Calculated properties

When LiVS₂ (space group P6₃/mmc, no. 194) is calculated with an independent-particle absorption spectrum (r2SCAN+rVV10, shifted to HSE06's gap), the maximum theoretical power conversion efficiency (PCE) of a solar absorber layer 30 nm thick is 23.3 %, the calculated absorption onset offset E_onset − Eg is 0.02 eV, the birefringence (λ = 589 nm) is 0.716 and the index of refraction n for 589 nm light is 3.32.

We ran an independent-particle absorption spectrum (r2SCAN+U+rVV10) on LuCuO₃ (space group Pbcm, no. 57) and found that its maximum theoretical power conversion efficiency (PCE) of a solar absorber layer 30 nm thick is 13.2 %.